Relaxed structures from a DFT study of SiH2CH3 adsorbed on Si-terminated TaSi2(10-12) precovered with 7.9 CH3O per nm²

They can include metastable forms and reference structures, such as a clean host or a free molecule. Learned potentials proposed many of the starting structures, and made any amorphous part.

A slab (C13H41O12Si61Ta27), relaxed in rev-vdW-DF2 with the first 45 atoms held:
154
Lattice="14.3049 0 0 -4.6427 10.6756 0 0 0 25" pbc="T T F"
Si 10.787 1.638 6
Si 6.519 2.264 6.038
Si -0.298 5.197 6
Si 9.74 5.822 6.038
Si 2.923 8.755 6
Si -1.344 9.381 6.038
Si 13.721 0.529 6.488
Si 2.636 4.087 6.488
Si 5.857 7.646 6.488
Ta 8.317 0.564 6.88
Si 4.068 1.101 6.86
Ta 11.538 4.123 6.88
Si 7.289 4.66 6.86
Ta 0.454 7.681 6.88
Si 10.509 8.218 6.86
Ta 0.257 3.004 7.31
Ta 3.478 6.563 7.31
Ta 6.698 10.121 7.31
Ta 1.67 0.107 7.74
Ta 4.891 3.665 7.74
Ta 8.112 7.224 7.74
Si 9.069 3.049 7.759
Si -2.015 6.607 7.759
Si 1.205 10.166 7.759
Si 12.182 1.921 8.132
Si 1.098 5.48 8.132
Si 4.319 9.038 8.132
Si 6.761 2.045 8.581
Si 2.493 2.671 8.62
Si 9.981 5.604 8.581
Si 5.714 6.229 8.62
Si -1.103 9.162 8.581
Si 8.935 9.788 8.62
Si 9.695 0.936 9.069
Si -1.389 4.494 9.069
Si 1.831 8.053 9.069
Si 0.042 1.508 9.442
Si 3.263 5.067 9.442
Si 6.483 8.625 9.442
Ta 4.291 0.971 9.461
Ta 7.512 4.53 9.461
Ta 10.733 8.088 9.461
Ta 10.536 3.411 9.891
Ta -0.548 6.97 9.891
Ta 2.672 10.528 9.891
Ta 11.932 0.507 10.313
Si 5.047 3.502 10.331
Ta 0.865 4.083 10.289
Si 8.259 7.007 10.336
Ta 4.076 7.626 10.319
Si -2.791 10.585 10.314
Si 8.175 2.303 10.717
Si 11.389 5.88 10.683
Si 0.314 9.42 10.674
Si 2.67 2.453 11.204
Si 12.794 3.093 11.247
Si 9.17 9.603 11.235
Si 5.935 6.031 11.272
Si 1.653 6.64 11.271
Si 4.907 10.212 11.306
Si 5.683 1.399 11.651
Si 8.93 4.953 11.688
Si -2.225 8.519 11.73
Ta 6.776 8.538 11.927
Ta 0.281 1.397 11.968
Ta 3.498 4.964 11.981
Si 2.418 9.076 12.039
Si -0.704 5.452 12.067
Si 10.332 1.929 12.164
Ta 3.412 0.207 12.41
Ta 9.735 7.39 12.426
Ta 6.566 3.786 12.469
Ta 11.159 4.411 12.846
Ta 7.861 0.864 12.901
Si 1.188 4.261 12.949
Si 4.435 7.865 12.949
Ta 0.042 8.058 12.919
Si 12.238 0.593 12.953
Si 4.115 2.671 13.195
Si -3.622 10.055 13.333
Si 7.258 6.455 13.37
Si -2.282 6.712 13.377
Si 8.785 3.297 13.632
O 3.888 6.332 13.658
Si 1.052 10.488 13.675
Si -0.191 2.669 14.087
O 9.842 8.836 14.257
Si 6.631 9.586 14.305
H 6.559 4.168 14.369
Si 4.286 9.714 14.432
O -2.187 10.215 14.37
O 12.58 3.387 14.574
O 9.891 4.235 14.635
O -1.236 7.361 14.655
O 0.98 8.917 14.678
O 8.423 2.102 14.838
C 3.2 6.39 14.921
O 6.613 6.662 14.941
H 2.399 7.142 14.865
Si 5.328 3.292 15.011
H 2.781 5.399 15.123
H -0.856 5.372 15.164
H 9.105 6.064 15.194
H 3.578 0.709 15.642
O 0.423 2.346 15.626
C 9.691 5.24 15.624
C -0.738 6.376 15.589
C 10.119 8.568 15.639
C 2.627 0.157 15.653
H 10.224 1.444 15.663
H 4.663 4.45 15.676
H 3.917 6.67 15.704
H -3.195 8.101 15.75
H 0.327 6.555 15.779
O 7.413 9.285 15.772
H 1.798 0.845 15.852
H 2.266 3.301 15.86
H 10.675 5.631 15.922
C 9.22 1.768 15.977
C 12.249 3.257 15.977
H 9.329 7.915 16.022
O 3.613 9.492 15.985
H 11.217 3.563 16.113
C 0.739 8.994 16.091
H 6.438 1.34 16.161
H 7.075 5.086 16.24
C 6.783 6.151 16.234
H 10.091 9.507 16.206
H 12.357 2.216 16.298
H -0.317 8.809 16.32
C 1.286 3.201 16.361
H -1.979 10.054 16.431
H 8.721 0.953 16.515
C 5.948 2.268 16.476
H 0.859 4.212 16.488
H 9.177 4.814 16.499
H -1.301 6.468 16.533
H 1.034 9.988 16.452
H 12.994 0.302 16.55
H 9.301 2.646 16.636
H -1.397 3.882 16.599
H 1.373 8.252 16.598
H 5.829 6.231 16.781
H 7.545 6.733 16.787
H 5.238 8.461 16.823
C 7.586 10.224 16.812
H 11.29 0.073 17.064
H 5.074 2.028 17.105
H 6.648 2.855 17.092
C 4.271 8.912 17.097
H 1.441 2.76 17.36
H 3.628 8.133 17.547
H 7.926 9.684 17.713
H 4.454 9.681 17.872

A slab (C13H41O12Si61Ta27), relaxed in rev-vdW-DF2 with the first 45 atoms held:
154
Lattice="14.3049 0 0 -4.6427 10.6756 0 0 0 25" pbc="T T F"
Si 10.787 1.638 6
Si 6.519 2.264 6.038
Si -0.298 5.197 6
Si 9.74 5.822 6.038
Si 2.923 8.755 6
Si -1.344 9.381 6.038
Si 13.721 0.529 6.488
Si 2.636 4.087 6.488
Si 5.857 7.646 6.488
Ta 8.317 0.564 6.88
Si 4.068 1.101 6.86
Ta 11.538 4.123 6.88
Si 7.289 4.66 6.86
Ta 0.454 7.681 6.88
Si 10.509 8.218 6.86
Ta 0.257 3.004 7.31
Ta 3.478 6.563 7.31
Ta 6.698 10.121 7.31
Ta 1.67 0.107 7.74
Ta 4.891 3.665 7.74
Ta 8.112 7.224 7.74
Si 9.069 3.049 7.759
Si -2.015 6.607 7.759
Si 1.205 10.166 7.759
Si 12.182 1.921 8.132
Si 1.098 5.48 8.132
Si 4.319 9.038 8.132
Si 6.761 2.045 8.581
Si 2.493 2.671 8.62
Si 9.981 5.604 8.581
Si 5.714 6.229 8.62
Si -1.103 9.162 8.581
Si 8.935 9.788 8.62
Si 9.695 0.936 9.069
Si -1.389 4.494 9.069
Si 1.831 8.053 9.069
Si 0.042 1.508 9.442
Si 3.263 5.067 9.442
Si 6.483 8.625 9.442
Ta 4.291 0.971 9.461
Ta 7.512 4.53 9.461
Ta 10.733 8.088 9.461
Ta 10.536 3.411 9.891
Ta -0.548 6.97 9.891
Ta 2.672 10.528 9.891
Ta 11.93 0.525 10.313
Si 5.053 3.447 10.282
Ta 0.869 4.082 10.28
Si 8.277 7.046 10.308
Ta 4.084 7.634 10.271
Si -2.831 10.558 10.298
Si 8.198 2.31 10.693
Si 11.412 5.847 10.694
Si 0.319 9.431 10.682
Si 1.706 6.621 11.121
Si 12.73 3.004 11.242
Si 4.955 10.23 11.199
Si 2.716 2.487 11.261
Si 5.913 6.061 11.278
Si 9.056 9.649 11.325
Si 8.929 4.921 11.718
Si 5.643 1.336 11.792
Si -2.169 8.42 11.75
Ta 0.374 1.498 11.967
Ta 3.528 4.976 11.97
Si 10.358 1.877 12.097
Si -0.671 5.444 12.123
Ta 6.721 8.553 12.076
Si 2.477 9.015 12.179
Ta 3.29 0.214 12.328
Ta 6.534 3.79 12.279
Ta 9.788 7.343 12.339
Ta 7.914 0.838 12.839
Ta 11.198 4.385 12.828
Ta 0.12 7.94 12.788
Si 1.142 3.917 12.874
Si 4.272 7.332 12.851
Si -3.717 9.982 13.109
Si 4.193 2.804 13.237
Si 7.414 6.314 13.228
Si 8.793 3.16 13.425
Si -2.271 6.722 13.62
Si 0.837 10.297 13.637
Si 1.872 6.21 13.709
Si 4.705 9.522 13.706
Si 13.388 2.002 14.122
Si 7.708 9.646 14.305
O 12.36 3.41 14.435
O 10.67 7.471 14.508
O 9.52 9.795 14.609
O 12.119 0.745 14.668
O -1.008 7.368 14.684
H 8.139 0.908 14.766
O 3.961 2.332 14.842
O 9.512 3.82 14.826
O 7.185 6.09 14.892
H 6.477 4.126 15.034
H 5.225 5.4 15.107
Si 6.628 0.686 15.34
H 10.609 1.985 15.318
O 2.127 5.735 15.331
H 1.815 2.002 15.387
C 6.258 5.155 15.402
H 9.836 5.777 15.355
H -1.689 9.188 15.445
O 4.539 9.273 15.383
H -0.85 4.85 15.482
C -1.725 4.199 15.633
C 10.04 6.817 15.618
H 3.885 7.295 15.556
C 11.171 1.136 15.708
O -0.243 1.974 15.656
H 6.314 2.066 15.786
H 11.688 4.811 15.796
H 9.082 7.31 15.822
C -1.175 8.276 15.777
O 7.38 8.97 15.773
H -3.225 10.45 15.79
H 10.493 0.299 15.902
H 3.458 4.105 15.852
H 5.61 7.573 15.938
C -4.207 9.978 15.927
C 1.038 2.419 16.044
C 3.955 3.139 16.021
H 1.121 3.518 16.014
C 4.6 7.996 16.014
H -0.177 8.56 16.135
C 9.105 3.682 16.194
H 8.457 2.8 16.316
H 1.556 7.49 16.312
H 4.982 3.296 16.381
H 10.209 9.01 16.422
H 12.746 3.541 16.494
H 8.556 4.579 16.516
H 6.33 5.152 16.505
C 1.608 6.4 16.468
H 10.692 6.864 16.509
H 9.47 10.658 16.504
H 11.73 1.413 16.613
H -1.738 7.789 16.59
H 0.594 6.036 16.713
H 3.422 2.583 16.807
H 9.999 3.562 16.824
H 2.392 9.337 16.785
C 2.274 10.413 16.947
H 1.214 2.079 17.081
H 4.331 8.126 17.076
C 7.302 9.186 17.163
H 2.272 6.2 17.326
H 7.815 0.109 17.465
H 6.255 9.351 17.462
H 7.894 10.05 17.502
H 1.402 10.584 17.599
H 7.674 8.284 17.679

A slab (C13H41O12Si61Ta27), relaxed in rev-vdW-DF2 with the first 45 atoms held:
154
Lattice="14.3049 0 0 -4.6427 10.6756 0 0 0 25" pbc="T T F"
Si 10.787 1.638 6
Si 6.519 2.264 6.038
Si -0.298 5.197 6
Si 9.74 5.822 6.038
Si 2.923 8.755 6
Si -1.344 9.381 6.038
Si 13.721 0.529 6.488
Si 2.636 4.087 6.488
Si 5.857 7.646 6.488
Ta 8.317 0.564 6.88
Si 4.068 1.101 6.86
Ta 11.538 4.123 6.88
Si 7.289 4.66 6.86
Ta 0.454 7.681 6.88
Si 10.509 8.218 6.86
Ta 0.257 3.004 7.31
Ta 3.478 6.563 7.31
Ta 6.698 10.121 7.31
Ta 1.67 0.107 7.74
Ta 4.891 3.665 7.74
Ta 8.112 7.224 7.74
Si 9.069 3.049 7.759
Si -2.015 6.607 7.759
Si 1.205 10.166 7.759
Si 12.182 1.921 8.132
Si 1.098 5.48 8.132
Si 4.319 9.038 8.132
Si 6.761 2.045 8.581
Si 2.493 2.671 8.62
Si 9.981 5.604 8.581
Si 5.714 6.229 8.62
Si -1.103 9.162 8.581
Si 8.935 9.788 8.62
Si 9.695 0.936 9.069
Si -1.389 4.494 9.069
Si 1.831 8.053 9.069
Si 0.042 1.508 9.442
Si 3.263 5.067 9.442
Si 6.483 8.625 9.442
Ta 4.291 0.971 9.461
Ta 7.512 4.53 9.461
Ta 10.733 8.088 9.461
Ta 10.536 3.411 9.891
Ta -0.548 6.97 9.891
Ta 2.672 10.528 9.891
Ta 11.956 0.521 10.295
Si 5.038 3.439 10.319
Ta 0.841 4.048 10.297
Si 8.293 7.048 10.319
Si -2.838 10.585 10.342
Ta 4.063 7.641 10.371
Si 8.171 2.316 10.7
Si 11.377 5.857 10.702
Si 0.325 9.421 10.789
Si 5.995 6.035 11.11
Si 2.719 2.449 11.172
Si 12.758 3.075 11.202
Si 1.702 6.663 11.224
Si 4.889 10.185 11.188
Si 9.177 9.597 11.341
Si 5.728 1.315 11.592
Si -2.141 8.477 11.626
Si 8.894 4.928 11.729
Ta 6.726 8.564 11.945
Ta 0.272 1.421 12.009
Si -0.818 5.558 12.109
Si 2.469 9.026 12.121
Si 10.329 1.87 12.163
Ta 3.574 4.978 12.165
Ta 3.382 0.264 12.383
Ta 6.488 3.82 12.416
Ta 9.822 7.356 12.447
Ta 7.92 0.829 12.83
Si 1.107 4.241 12.807
Si 12.247 0.181 12.886
Ta 11.15 4.468 12.936
Ta 0.075 7.967 12.944
Si 4.56 7.427 13.032
Si 4.249 2.561 13.171
Si 7.324 6.457 13.287
Si -3.526 9.878 13.375
Si 8.698 3.149 13.513
O 0.798 2.801 13.728
Si -2.282 7.067 13.738
Si 12.383 2.341 13.762
H 3.437 3.854 13.783
Si 1.846 6.22 13.916
Si 5.201 10.01 13.914
H 5.654 2.991 13.997
Si 5.407 5.404 14.146
O 8.656 6.871 14.357
Si 4.803 0.004 14.532
O 4.427 8.399 14.541
O 6.505 0.551 14.622
O 9.649 3.974 14.69
O 11.847 5.597 14.773
O 0.363 9.001 14.924
O -4.154 9.944 14.968
C 1.232 2.596 15.091
H 2.251 2.978 15.199
H 1.196 1.519 15.29
H -0.452 5.363 15.267
H 2.519 8.796 15.269
O 12.595 2.349 15.42
H 7.653 9.195 15.449
O 2.31 5.571 15.453
O 5.869 10.276 15.469
C 3.49 8.447 15.638
C -1.445 5.319 15.746
C 8.904 6.625 15.747
H 0.553 3.136 15.763
H 8.125 0.779 15.89
C 7.047 0.983 15.89
H 9.928 6.255 15.871
H 13.257 0.455 15.988
H 6.882 2.069 16.004
H 10.099 2.376 15.977
H 4.146 2.488 15.965
C 9.81 3.437 16.015
C 5.264 5.197 16.031
H -3.125 8.461 16.02
C 6.724 9.29 16.04
O 4.273 0.407 16.084
H 8.19 5.878 16.122
H 0.516 7.379 16.149
H 3.411 7.444 16.064
H 6.239 8.298 16.074
C -3.444 9.518 16.118
H -1.605 4.317 16.157
C 0.197 8.42 16.223
H 4.412 4.562 16.301
H 8.772 7.567 16.301
H -2.541 10.129 16.288
C 12.849 1.376 16.422
H 6.19 4.716 16.384
H 3.904 9.148 16.375
H 10.588 4.013 16.53
H -1.5 6.085 16.538
H 5.156 6.162 16.548
H -0.86 8.463 16.521
H 8.855 3.545 16.555
H 6.563 0.447 16.72
C 4.061 1.661 16.69
C 1.9 5.502 16.796
H 0.816 5.333 16.911
H 11.912 1.155 16.957
H 0.805 8.957 16.966
H -4.116 9.603 16.989
H 3.054 1.688 17.141
H -0.725 1.792 17.138
H 6.976 9.593 17.069
H 2.421 4.656 17.28
H 2.163 6.418 17.36
H 4.803 1.831 17.49

A slab (C13H41O12Si61Ta27), relaxed in rev-vdW-DF2 with the first 45 atoms held:
154
Lattice="14.3049 0 0 -4.6427 10.6756 0 0 0 25" pbc="T T F"
Si 10.787 1.638 6
Si 6.519 2.264 6.038
Si -0.298 5.197 6
Si 9.74 5.822 6.038
Si 2.923 8.755 6
Si -1.344 9.381 6.038
Si 13.721 0.529 6.488
Si 2.636 4.087 6.488
Si 5.857 7.646 6.488
Ta 8.317 0.564 6.88
Si 4.068 1.101 6.86
Ta 11.538 4.123 6.88
Si 7.289 4.66 6.86
Ta 0.454 7.681 6.88
Si 10.509 8.218 6.86
Ta 0.257 3.004 7.31
Ta 3.478 6.563 7.31
Ta 6.698 10.121 7.31
Ta 1.67 0.107 7.74
Ta 4.891 3.665 7.74
Ta 8.112 7.224 7.74
Si 9.069 3.049 7.759
Si -2.015 6.607 7.759
Si 1.205 10.166 7.759
Si 12.182 1.921 8.132
Si 1.098 5.48 8.132
Si 4.319 9.038 8.132
Si 6.761 2.045 8.581
Si 2.493 2.671 8.62
Si 9.981 5.604 8.581
Si 5.714 6.229 8.62
Si -1.103 9.162 8.581
Si 8.935 9.788 8.62
Si 9.695 0.936 9.069
Si -1.389 4.494 9.069
Si 1.831 8.053 9.069
Si 0.042 1.508 9.442
Si 3.263 5.067 9.442
Si 6.483 8.625 9.442
Ta 4.291 0.971 9.461
Ta 7.512 4.53 9.461
Ta 10.733 8.088 9.461
Ta 10.536 3.411 9.891
Ta -0.548 6.97 9.891
Ta 2.672 10.528 9.891
Ta 11.925 0.516 10.322
Si 5.047 3.447 10.279
Ta 0.867 4.07 10.297
Si 8.293 7.047 10.308
Ta 4.075 7.629 10.266
Si -2.818 10.539 10.281
Si 8.198 2.31 10.694
Si 11.416 5.845 10.705
Si 0.316 9.422 10.684
Si 1.694 6.616 11.134
Si 5.891 6.05 11.233
Si 9.134 9.641 11.178
Si 4.943 10.22 11.184
Si 2.708 2.488 11.264
Si 12.74 2.972 11.276
Si 8.933 4.949 11.697
Si 5.663 1.339 11.782
Si -2.254 8.455 11.817
Ta 0.382 1.424 11.992
Ta 3.529 4.984 11.974
Ta 6.711 8.529 12.012
Si 10.346 1.883 12.082
Si -0.697 5.432 12.111
Si 2.474 9.018 12.186
Ta 3.3 0.229 12.287
Ta 6.532 3.796 12.27
Ta 9.645 7.463 12.485
Ta 7.934 0.837 12.847
Ta 11.194 4.367 12.818
Ta 0.089 7.949 12.808
Si 1.177 3.938 12.89
Si 4.272 7.37 12.856
Si 4.209 2.803 13.226
Si 7.313 6.254 13.224
Si 8.785 3.201 13.411
Si -3.764 9.946 13.37
Si -2.367 6.695 13.64
Si 0.849 10.303 13.623
Si 1.948 6.307 13.746
Si 4.84 9.564 13.695
Si 7.988 9.744 13.934
Si -0.778 2.07 14.174
O 12.436 3.448 14.415
O 12.29 0.831 14.546
O 10.428 7.017 14.523
O -1.17 7.456 14.635
O 9.569 3.963 14.732
H 8.176 0.89 14.767
O 3.998 2.345 14.83
O 7.14 6.153 14.9
O -3.268 9.736 14.99
H 10.595 1.861 15.129
H 2.145 0.994 15.198
H 6.542 4.172 15.198
H 5.234 5.386 15.247
Si 6.668 0.658 15.337
O 2.377 5.801 15.32
O 4.788 9.365 15.377
C 6.287 5.205 15.514
O 7.968 9.098 15.477
C 11.286 1.135 15.564
C -1.746 4.237 15.612
H -0.835 4.854 15.55
H -1.384 10.36 15.637
C 2.201 0 15.662
O -0.142 2.006 15.731
H 1.397 3.424 15.681
H 11.68 4.884 15.679
H 4.419 7.341 15.719
H 10.746 0.219 15.813
H 6.36 2.019 15.846
H 3.499 4.064 15.918
C 10.037 7.06 15.9
C 4.005 3.096 16.04
H 8.959 6.874 15.956
C -1.079 7.728 16.036
H 6.095 7.885 16.048
C 9.239 3.78 16.118
C 5.036 8.169 16.11
H 8.576 2.91 16.241
H -0.206 8.375 16.192
H 10.276 8.049 16.302
H 11.794 1.543 16.448
C 0.798 2.829 16.39
H 5.036 3.255 16.39
H 1.718 7.435 16.446
H -1.982 8.243 16.377
H 12.599 3.588 16.497
H 8.733 4.678 16.495
H 10.587 6.288 16.462
H 6.404 5.284 16.61
C 1.99 6.374 16.553
H -0.944 6.79 16.599
H 2.577 9.256 16.626
H 1.871 0.067 16.714
H 10.157 3.608 16.698
H 8.865 10.552 16.694
H 3.492 2.498 16.808
C 8.26 9.634 16.757
C 2.344 10.295 16.878
H 1.467 2.194 16.985
H 1.128 5.831 16.983
H 0.293 3.521 17.087
H 4.753 8.353 17.16
H 2.832 6.298 17.262
H 8.813 8.883 17.342
H 7.323 9.849 17.298
H 7.83 0.032 17.454
H 1.442 10.322 17.512

A slab (C13H41O12Si61Ta27), relaxed in rev-vdW-DF2 with the first 45 atoms held:
154
Lattice="14.3049 0 0 -4.6427 10.6756 0 0 0 25" pbc="T T F"
Si 10.787 1.638 6
Si 6.519 2.264 6.038
Si -0.298 5.197 6
Si 9.74 5.822 6.038
Si 2.923 8.755 6
Si -1.344 9.381 6.038
Si 13.721 0.529 6.488
Si 2.636 4.087 6.488
Si 5.857 7.646 6.488
Ta 8.317 0.564 6.88
Si 4.068 1.101 6.86
Ta 11.538 4.123 6.88
Si 7.289 4.66 6.86
Ta 0.454 7.681 6.88
Si 10.509 8.218 6.86
Ta 0.257 3.004 7.31
Ta 3.478 6.563 7.31
Ta 6.698 10.121 7.31
Ta 1.67 0.107 7.74
Ta 4.891 3.665 7.74
Ta 8.112 7.224 7.74
Si 9.069 3.049 7.759
Si -2.015 6.607 7.759
Si 1.205 10.166 7.759
Si 12.182 1.921 8.132
Si 1.098 5.48 8.132
Si 4.319 9.038 8.132
Si 6.761 2.045 8.581
Si 2.493 2.671 8.62
Si 9.981 5.604 8.581
Si 5.714 6.229 8.62
Si -1.103 9.162 8.581
Si 8.935 9.788 8.62
Si 9.695 0.936 9.069
Si -1.389 4.494 9.069
Si 1.831 8.053 9.069
Si 0.042 1.508 9.442
Si 3.263 5.067 9.442
Si 6.483 8.625 9.442
Ta 4.291 0.971 9.461
Ta 7.512 4.53 9.461
Ta 10.733 8.088 9.461
Ta 10.536 3.411 9.891
Ta -0.548 6.97 9.891
Ta 2.672 10.528 9.891
Ta 11.954 0.527 10.334
Si 5.029 3.453 10.313
Si 8.286 7.041 10.314
Ta 4.058 7.63 10.324
Si -2.826 10.593 10.328
Ta 0.856 4.071 10.365
Si 8.173 2.33 10.692
Si 11.377 5.859 10.713
Si 0.297 9.427 10.729
Si 2.735 2.467 11.192
Si 12.776 3.087 11.223
Si 5.95 6.037 11.178
Si 4.922 10.203 11.179
Si 1.652 6.654 11.3
Si 9.16 9.621 11.37
Si 5.711 1.409 11.631
Si -2.142 8.49 11.599
Si 8.893 4.962 11.735
Ta 0.288 1.417 12.016
Ta 3.541 4.973 11.967
Ta 6.746 8.541 11.991
Si 10.365 1.875 12.112
Si -0.804 5.488 12.051
Si 2.409 9.024 12.093
Ta 3.418 0.265 12.357
Ta 6.535 3.844 12.386
Ta 9.842 7.373 12.409
Ta 7.909 0.814 12.805
Ta 11.153 4.445 12.942
Si 4.417 7.883 12.899
Si 12.151 0.179 12.999
Si 1.309 4.216 12.998
Ta -0.001 8.055 12.956
Si 4.224 2.718 13.161
Si 7.43 6.45 13.283
Si 8.773 3.122 13.418
Si -3.508 9.87 13.356
O 3.94 6.385 13.654
Si -2.284 7.072 13.72
Si 12.511 2.391 13.771
O 0.927 2.669 13.753
Si 5.239 9.998 13.935
O 6.526 5.25 14.197
Si 0.526 5.978 14.293
O 8.807 6.644 14.368
Si 4.854 0.085 14.505
O 6.557 0.615 14.58
O 9.67 3.846 14.726
O -2.323 5.57 14.717
H 2.257 1.494 14.813
O 0.514 9.101 14.886
C 1.547 2.309 14.997
C 3.786 6.095 15.048
O -3.997 10.055 14.977
H 4.016 5.032 15.199
H 8.364 8.499 15.224
O 12.855 2.494 15.427
H 2.085 3.186 15.383
H 2.747 6.293 15.351
H 10.038 1.943 15.533
C 8.753 7.511 15.508
H 2.482 8.852 15.529
C 6.707 4.915 15.578
H 4.461 6.725 15.638
H 0.779 1.99 15.703
H 8.169 0.813 15.83
C 7.117 1.113 15.805
H 7.05 2.211 15.814
H 6.064 4.05 15.796
H 7.758 4.666 15.779
H 13.22 0.496 15.928
H 4.25 2.591 15.929
C 9.921 2.99 15.86
H 9.776 7.628 15.882
C 1.453 8.746 15.915
O 0.321 5.83 15.95
H -2.649 8.806 15.984
O 4.368 0.506 16.074
C 11.695 5.62 16.116
C -3.23 9.739 16.125
H 6.4 5.763 16.208
H 1.258 7.715 16.221
Si 5.783 9.355 16.21
H 10.61 5.619 16.291
H 8.12 7.069 16.291
C 12.883 1.439 16.381
H 10.837 3.31 16.356
H 5.716 7.863 16.378
H -2.503 10.533 16.354
H -2.162 6.534 16.538
H 9.069 3.063 16.556
H 0.008 3.889 16.644
H 12.157 4.747 16.595
H 7.191 9.659 16.606
H 6.595 0.699 16.676
C 4.186 1.77 16.67
H 11.882 1.296 16.82
H 1.299 9.41 16.777
C 0.531 4.814 16.92
H 1.609 4.604 17.041
H -3.916 9.611 16.98
H -0.731 1.712 17.199
H 3.196 1.812 17.156
H 4.953 1.945 17.446
H 3.68 9.742 17.579
C 4.737 10.033 17.649
H 9.425 0.454 17.725
H 0.142 5.181 17.883
H 5.143 9.618 18.585

A slab (C12H36O12Si60Ta27), relaxed in rev-vdW-DF2 with the first 45 atoms held:
147
Lattice="14.3049 0 0 -4.6427 10.6756 0 0 0 25" pbc="T T F"
Si 10.787 1.638 6
Si 6.519 2.264 6.038
Si -0.298 5.197 6
Si 9.74 5.822 6.038
Si 2.923 8.755 6
Si -1.344 9.381 6.038
Si 13.721 0.529 6.488
Si 2.636 4.087 6.488
Si 5.857 7.646 6.488
Ta 8.317 0.564 6.88
Si 4.068 1.101 6.86
Ta 11.538 4.123 6.88
Si 7.289 4.66 6.86
Ta 0.454 7.681 6.88
Si 10.509 8.218 6.86
Ta 0.257 3.004 7.31
Ta 3.478 6.563 7.31
Ta 6.698 10.121 7.31
Ta 1.67 0.107 7.74
Ta 4.891 3.665 7.74
Ta 8.112 7.224 7.74
Si 9.069 3.049 7.759
Si -2.015 6.607 7.759
Si 1.205 10.166 7.759
Si 12.182 1.921 8.132
Si 1.098 5.48 8.132
Si 4.319 9.038 8.132
Si 6.761 2.045 8.581
Si 2.493 2.671 8.62
Si 9.981 5.604 8.581
Si 5.714 6.229 8.62
Si -1.103 9.162 8.581
Si 8.935 9.788 8.62
Si 9.695 0.936 9.069
Si -1.389 4.494 9.069
Si 1.831 8.053 9.069
Si 0.042 1.508 9.442
Si 3.263 5.067 9.442
Si 6.483 8.625 9.442
Ta 4.291 0.971 9.461
Ta 7.512 4.53 9.461
Ta 10.733 8.088 9.461
Ta 10.536 3.411 9.891
Ta -0.548 6.97 9.891
Ta 2.672 10.528 9.891
Ta 11.929 0.518 10.323
Si 5.048 3.441 10.28
Ta 0.875 4.064 10.296
Si 8.288 7.038 10.316
Ta 4.072 7.624 10.267
Si -2.807 10.539 10.293
Si 8.197 2.313 10.684
Si 11.41 5.843 10.712
Si 0.308 9.428 10.684
Si 1.688 6.628 11.146
Si 5.894 6.046 11.235
Si 9.136 9.645 11.178
Si 4.95 10.213 11.2
Si 2.717 2.483 11.285
Si 12.744 2.975 11.278
Si 8.925 4.927 11.726
Si 5.622 1.34 11.763
Si -2.262 8.455 11.826
Ta 0.387 1.426 11.988
Ta 3.531 5.001 11.976
Ta 6.719 8.532 12.031
Si 10.326 1.886 12.073
Si -0.694 5.429 12.098
Si 2.487 9.004 12.14
Ta 3.319 0.216 12.302
Ta 6.536 3.777 12.282
Ta 9.606 7.472 12.509
Ta 7.878 0.831 12.765
Ta 11.206 4.354 12.831
Ta 0.096 7.976 12.836
Si 1.176 3.963 12.888
Si 4.299 7.409 12.869
Si 4.247 2.815 13.193
Si 7.271 6.229 13.264
Si -3.748 9.958 13.387
Si 8.766 3.147 13.455
Si -2.391 6.694 13.642
Si 1.015 10.329 13.606
Si 1.978 6.329 13.778
Si 4.732 9.637 13.791
Si 8.004 9.74 13.96
Si -0.707 2.08 14.189
O 12.473 3.433 14.429
O 10.405 7.012 14.52
O 12.377 0.826 14.586
O -1.195 7.491 14.619
O 3.803 2.281 14.724
O 9.594 3.952 14.732
O 7.054 6.164 14.936
O -3.326 9.705 15.02
H 10.644 1.823 15.119
H 2.186 0.899 15.336
H 6.576 4.17 15.343
H 5.191 5.295 15.324
O 2.422 5.788 15.332
H -0.758 4.853 15.502
O 7.986 9.09 15.501
O 4.706 9.392 15.459
C 11.347 1.125 15.578
H 1.669 3.305 15.574
C -1.664 4.236 15.612
C 6.255 5.196 15.6
H -1.375 10.188 15.58
O -0.014 2.05 15.719
H 11.762 4.88 15.71
H 4.507 7.333 15.719
C -2.413 10.545 15.708
H 10.822 0.204 15.837
H 5.607 2.148 15.78
C 4.534 2.344 15.94
C 10.026 7.012 15.9
H 8.943 6.856 15.958
C -1.009 7.634 16.032
C 9.293 3.726 16.12
H 8.674 2.82 16.23
H 6.082 8.016 16.208
C 5 8.202 16.185
H -0.151 8.3 16.187
C 0.997 2.849 16.318
H 10.298 7.979 16.335
H 4.395 3.331 16.415
H 10.556 6.204 16.427
H 2.027 7.524 16.447
H 11.831 1.56 16.464
H 12.727 3.597 16.502
H 8.749 4.592 16.52
H -0.799 6.658 16.495
H -1.907 8.074 16.482
H 4.141 1.569 16.617
C 2.154 6.434 16.566
H 10.225 3.586 16.684
H 6.365 5.348 16.688
H 8.926 10.545 16.686
C 8.315 9.633 16.771
H -2.667 10.532 16.783
H 0.546 3.654 16.923
H 1.59 2.214 16.993
H 1.244 6.016 17.033
H 3 6.254 17.247
H 4.607 8.326 17.207
H 8.875 8.882 17.347
H 7.393 9.859 17.333
